Q: What does r2SCAN+rVV10 give for a freestanding (001)-oriented monoclinic HfO2 (P21/c) thin film with a thickness of 6 cation layers (2×1 cell, bare, doped with 1 Ce for Hf per 53 Å² cell, dopants in the second cation layer) (remark: this method missed its lab check)?
A: The segregation energy from the film's middle (negative if favorable) is -0.146 eV per Ce.